Simulation summary

Formula; System; Method; Remark; Result
pristine TiN(100); "F atom (in F5W; bonded to W, and to Ti of the surface; one of 4 alike) of the adsorbed product of the step WF6 → WF5* + F*, coverage = 0.86/nm2"; r2SCAN+rVV10; "the program warned about the relaxation's electronic state; the product may have lower forms"; "bond length F-W 2.03 Å; bond length F-Ti (to the surface) 2.07 Å; height above the adsorbate-free surface's top heavy atom 2.0 Å"
bare monoclinic HfO2(-111); "F atom (in F5W; bonded to W; 2.8 Å above the adsorbate-free surface's top heavy atom) of the adsorbed product of the step WF6 → WF5* + F*, coverage 0.76 per nm²"; r2SCAN+rVV10; the product may have lower forms; bond length F-W 1.86 Å